Simulation summary

Crystal	System	Functional	Remark	Adsorption energy E_ads (negative = exothermic) [eV]	E_ad referenced to 0.5 Cl2 [eV]
atomic Cl adsorbed on α-quartz SiO2(0001) with 9.7 geminal silanols per nm²	coverage 0.70 per nm²	ωB97M-V//r2SCAN+rVV10	the same calculation in r2SCAN+rVV10 missed its lab check	-0.13	1.12